Calculated properties

Q: What does r2SCAN+rVV10 give for SbTe<sub>3</sub>Y<sub>4</sub> (I4/mmm)?
A: The L* value is 50, the CIELAB a* is -4, the yellowness (b*) is -11 and the CIELAB chroma C* is 12.

Q: What does r2SCAN meta-GGA give for IrPd<sub>3</sub>Sn<sub>4</sub> (Pm)?
A: The partial DOS of Ir 5d states at E<sub>F</sub> per eV and Ir atom is 0.38, the partial DOS of Pd 4d states at E<sub>F</sub> per eV and Pd atom is 0.14, the partial DOS of Sn 5s states at E<sub>F</sub> per eV and Sn atom is 0.056 and the partial DOS of Sn 5p states at E<sub>F</sub> per eV and Sn atom is 0.22.

Q: What does r2SCAN+rVV10 shifted to the HSE06 gap give for Br<sub>6</sub>CdU (C2/m)?
A: The a-axis refractive index at 589 nm is 1.89, the real part of the refractive index for E ∥ b at 589 nm is 1.89 and the index of refraction along c at a wavelength of 589 nm is 1.96.

Task: estimate the r2SCAN+rVV10 result for KIn2I3 (I4/mmm).
Answer: n(K 3p) per atom summed over filled states 6.0, centroid of the occupied K 3p PDOS (E<sub>VBM</sub> = 0) -14.10 eV, n(In 5s) per atom summed over filled states 1.9, centroid of the occupied In 5s PDOS (E<sub>VBM</sub> = 0) -3.29 eV, n(In 5p) per atom summed over filled states 1.0 and n(I 5p) per atom summed over filled states 5.4